First-principles data

Ru₃Sn₂Si (Cmmm, orthorhombic) | DFT-r2SCAN | enthalpy of formation -0.2 eV atom⁻¹
MoCrN (P4/nmm, tetragonal) | RPA@r²SCAN | enthalpy of formation -0.3 eV atom⁻¹
SrCoCu₂O₄ (P4/mmm, tetragonal) | DFT-HSE06 | enthalpy of formation -1.3 eV atom⁻¹
Zn₄SnSiO₈ (I4̄, tetragonal) | SevenNet-0 (machine-learned potential) | enthalpy of formation -1.7 eV atom⁻¹
NaBeN (Cmce, orthorhombic) | DFT-r2SCAN | enthalpy of formation -0.8 eV atom⁻¹
Ga₇NSb₆ (R3m, rhombohedral) | DFT-HSE06 (remark: doubtful: it includes the strain energy of another functional's geometry) | enthalpy of formation 0.0 eV atom⁻¹
WAlS4 (Cmmm) | DFT-HSE06 | enthalpy of formation -0.6 eV atom⁻¹
In₂Al₂PSbAs₂ (Pm, monoclinic) | AM05 | enthalpy of formation -0.2 eV atom⁻¹